Calculated properties

wurtzite AlN, Y_Al–Sc_Al center, charge 0, atom: Sc with 5 N at 2.03 to 2.82 Å, part of the defect by PBEsol ΔSCF on r2SCAN geometries (remark: such values missed their lab check, which had only other elements) -> Sc 2p BE shift referenced to the scandium-on-aluminum defect with charge 0 -0.16 eV
tetragonal SrTiO₃ (I4/mcm, tetragonal), Sc_Ti–Sc_Ti center, charge 0, atom: Sc with 6 O at 2.02 to 2.09 Å, part of the defect by r2SCAN ΔSCF (remark: such values missed their lab check, which had only other elements) -> Sc 2p BE shift referenced to the scandium-on-titanium defect with charge -1 0.01 eV, initial-state contribution to the Sc 2p core-level shift relative to substitutional Sc on the Ti site in charge state -1 0.01 eV, core-hole screening contribution to the Sc 2p binding-energy shift with respect to substitutional Sc_Ti with charge -1 0.00 eV
ordered Hf₀.₅Zr₀.₅O₂ (Pc, monoclinic), Sc_Hf–La_Zr center, polar orthorhombic phase, Hf and Zr in alternate (001) planes, charge 0, atom: Sc with 7 O at 2.01 to 2.31 Å, part of the defect by r2SCAN ΔSCF (remark: such values missed their lab check, which had only other elements) -> Sc 2p BE shift referenced to the scandium-on-hafnium defect with charge -1 0.08 eV, initial-state contribution to the Sc 2p core-level shift relative to substitutional Sc on the Hf site in charge state -1 0.08 eV, core-hole screening contribution to the Sc 2p binding-energy shift with respect to substitutional Sc_Hf with charge -1 0.00 eV